DFT results

trigonal CsKSF6 (P312, trigonal), same cell size and shape as CsKSeF6 | DD-RSH-CAM | threshold energy for strong absorption (10 per micrometer) 8.392 eV | reflectance (589 nm) 2.916 % | 589 nm refractive index 1.412 | Im(ñ) at 589 nm 0.000 | 193 nm refractive index 1.539 | Im(ñ) at 193 nm 0.000
tetragonal ZnY2GeN4 (I-42m, tetragonal) | N12 (remark: without LO-TO splitting) | highest phonon wavenumber at q = 0 (without LO–TO splitting) 680 cm-1